First-principles data

1. tetragonal Sr2Mg4Au3In (space group P-4m2): r2SCAN DOS at EF 0.52 per eV per atom
2. orthorhombic Ba2Pd8P (space group Amm2): r2SCAN DOS at EF 0.44 per eV per atom